crystal & space group & system & functional & computed widest DOS gap near the Fermi level E_F [eV] & computed HOMO-LUMO gap [eV] \\
\hline
Si3Ge3N8 & R3 & neutral Ge-on-Si antisite, 28-atom cell & PBE0@PBE & 5.235 & 5.235 \\